Li7TaO6 [R3, no. 146], Pt(Li) defect (site 1 of 3), 1 in 28 | DFT-HSE06 | computed maximum gap around the Fermi energy: 2.566 eV | computed HOMO-LUMO gap: 2.566 eV | total spin moment ms of the cell: 1 Bohr magnetons | largest atomic spin magnetic moment: 0.683 Bohr magnetons
Sc3C(11-20) surface [R-3m, no. 166], 4.9 Å film | DFT-PBEsol | E_vac − EF: 3.2 eV
ScVB4 [P6/mmm, no. 191] | DFT (LDA) | electronic DOS in a window of about ±0.2 eV centered on the Fermi energy: 0.206 states/eV per atom
Ni7Cu2 [P-62m, no. 189] | DFT-r2SCAN | total magnetic moment per atom: 0.5 Bohr magnetons per atom